First-principles data

Compound  Space group  Case  Method  Remark  Highest zone-center phonon [cm-1]
NaMnSe2 (sodium manganese selenide)  I-4m2  -  HSE  without LO-TO splitting  258
intermetallic YNi2Zn4  I4/mmm  -  GGA-PBEsol  without LO-TO splitting  263
K2SeI4  I4/mmm  +2.25% shear strain between [001] and [110]  r²SCAN  without LO-TO splitting  142
intermetallic MnPbAl2  I4/mmm  -  PET-OMat-S (machine-learned potential)  without LO-TO splitting  227
costibite (cobalt antimony sulfide)  -  -  GGA-PBEsol  without LO-TO splitting  358
NbPt  P4/mmm  on the lattice of NbRh  HISS  without LO-TO splitting  240
Sn5S2Te3  C2/m  lattice parameters set to Ge5S2Te3 values  PET-OMat-S (machine-learned potential)  without LO-TO splitting  216
NaGaSi (sodium gallium silicide)  P6_3/mmc  -  LDA  without LO-TO splitting  405